Formula & Space group & Case & Theory & Remark & Result \\
\hline
Sc2FeTl4Sn2 & I4/mmm & - & HSE06 hybrid DFT & doubtful: it relaxed to a cell whose proportions differ from the given one's by over 8% & electronic density of states near the Fermi level (within about 0.2 eV) 0.345 states/eV per atom; spin polarization near the Fermi level 11.57 %; largest local spin magnetic moment μ_spin 3.259 μB \\
CoPtPdNi & P2/m, monoclinic & - & r²SCAN+rVV10 & - & electronic density of states near the Fermi level (within about 0.2 eV) 0.790 states/eV per atom; average Fermi velocity 3.749 10⁵ m/s; spin polarization near the Fermi level -62.24 %; largest local spin magnetic moment μ_spin 2.153 μB \\
Ca4Ni4Al & C2/m, monoclinic & +1.5% (010) biaxial strain & r²SCAN+rVV10 & doubtful & electronic density of states near the Fermi level (within about 0.2 eV) 0.497 states/eV per atom \\
Rb2WClI2Br3 & Fmm2 & +1% uniaxial strain along [100] & optB86b-vdW & - & electronic density of states near the Fermi level (within about 0.2 eV) 1.223 states/eV per atom \\
Lu & P63/mmc & +1.5% uniaxial strain along [11-20], other dimensions held & HSE06 hybrid DFT & - & electronic density of states near the Fermi level (within about 0.2 eV) 1.560 states/eV per atom; average Fermi velocity 3.148 10⁵ m/s; energy difference ΔE with respect to the unstrained lattice 1.645 meV/atom; σ (uniaxial, tension positive) 1.120 GPa \\
Hf3TaSn2 & P-3m1, trigonal & - & MGGAC & - & electronic density of states near the Fermi level (within about 0.2 eV) 0.455 states/eV per atom \\
InPbSb & P63mc, hexagonal & +3% (0001) biaxial strain & r2SCAN meta-GGA & doubtful & electronic density of states near the Fermi level (within about 0.2 eV) 0.376 states/eV per atom \\
Ba2Au2Zn & C2/m, monoclinic & +1.6% (001) biaxial strain & vdW-DF3-opt2 & - & electronic density of states near the Fermi level (within about 0.2 eV) 0.669 states/eV per atom \\
MnNi3Co & I4mm, tetragonal & - & HSE06 hybrid DFT & - & electronic density of states near the Fermi level (within about 0.2 eV) 0.238 states/eV per atom; spin polarization near the Fermi level -14.98 %; largest local spin magnetic moment μ_spin 3.880 μB \\
CoAg & R-3m, rhombohedral & -0.8% (0001) biaxial strain & r2SCAN meta-GGA & - & electronic density of states near the Fermi level (within about 0.2 eV) 0.487 states/eV per atom; average Fermi velocity 5.771 10⁵ m/s; spin polarization near the Fermi level -48.28 %; largest local spin magnetic moment μ_spin 2.051 μB; local orbital moment on the most magnetic species 0.100 μB; energy difference ΔE with respect to the unstrained lattice 1.991 meV/atom \\
Sr2FeMoO6 & P4/mmm, tetragonal & - & vdW-DF & - & electronic density of states near the Fermi level (within about 0.2 eV) 0.272 states/eV per atom; spin polarization near the Fermi level -50.07 %; largest local spin magnetic moment μ_spin 3.419 μB \\
KMoBr6 & R-3m & on the lattice of RbMoBr6 & AM05 & - & electronic density of states near the Fermi level (within about 0.2 eV) 0.691 states/eV per atom; spin polarization near the Fermi level 98.86 %; largest local spin magnetic moment μ_spin 0.839 μB \\
Zr2IrRu3 & R-3m, rhombohedral & -0.75% (0001) biaxial strain & r2SCAN meta-GGA & doubtful: the average over energy may be far from the value at the Fermi level itself, and can even change the other way & electronic density of states near the Fermi level (within about 0.2 eV) 1.040 states/eV per atom \\
CoNi4Al5 & P3m1 & -1.2% biaxial strain in the (0001) plane & r2SCAN meta-GGA & - & electronic density of states near the Fermi level (within about 0.2 eV) 0.567 states/eV per atom; spin polarization near the Fermi level -24.41 %; largest local spin magnetic moment μ_spin 1.492 μB \\
HfTi5C4 & P3m1, trigonal & pressure: 16 GPa & DFT-LDA & - & electronic density of states near the Fermi level (within about 0.2 eV) 0.336 states/eV per atom \\
PdNiSn4 & P4/mmm, tetragonal & +1.5% uniaxial strain parallel to [001] & SOGGA & - & electronic density of states near the Fermi level (within about 0.2 eV) 0.401 states/eV per atom; energy difference ΔE with respect to the unstrained lattice 1.501 meV/atom; σ (uniaxial, tension positive) 1.608 GPa \\
SrMnSi & P4/nmm, tetragonal & - & HSE06 hybrid DFT & - & electronic density of states near the Fermi level (within about 0.2 eV) 0.420 states/eV per atom; spin polarization near the Fermi level 0.02 %; largest local spin magnetic moment μ_spin 3.542 μB \\
RuPt & P4/mmm, tetragonal & - & DFT-LDA & - & electronic density of states near the Fermi level (within about 0.2 eV) 1.296 states/eV per atom; average Fermi velocity 4.986 10⁵ m/s \\
PbCa2NP & P4/mmm, tetragonal & - & r2SCAN meta-GGA & - & electronic density of states near the Fermi level (within about 0.2 eV) 0.224 states/eV per atom \\
La5Ag4Sn & P4/mmm & +1.12% shear strain between [110] and [001] & GGA-PBEsol & - & electronic density of states near the Fermi level (within about 0.2 eV) 1.046 states/eV per atom; energy difference ΔE with respect to the unstrained lattice 0.240 meV/atom; shearing stress 0.261 GPa \\
Hf3Zr3Ta2N2 & Fmmm, orthorhombic & - & r²SCAN+SOC & - & electronic density of states near the Fermi level (within about 0.2 eV) 0.565 states/eV per atom \\
infinite-layer SrCuO2 & - & under uniaxial strain of +1.5% in the [001] direction, other dimensions fixed & HSE06 hybrid DFT & - & electronic density of states near the Fermi level (within about 0.2 eV) 0.140 states/eV per atom; energy difference ΔE with respect to the unstrained lattice 1.648 meV/atom; σ (uniaxial, tension positive) 2.598 GPa \\
ZrTi3Co2Ge2 & Pm, monoclinic & - & r²SCAN+rVV10 & - & electronic density of states near the Fermi level (within about 0.2 eV) 0.744 states/eV per atom \\
FePd5 & Cmmm & - & GGA-PBEsol & - & electronic density of states near the Fermi level (within about 0.2 eV) 0.949 states/eV per atom; spin polarization near the Fermi level -35.59 %; largest local spin magnetic moment μ_spin 3.272 μB; E_MAE (easy axis > 0) -0.079 meV/atom; MAE density (easy axis if positive) -0.893 MJ/m³; local orbital moment on the most magnetic species 0.063 μB \\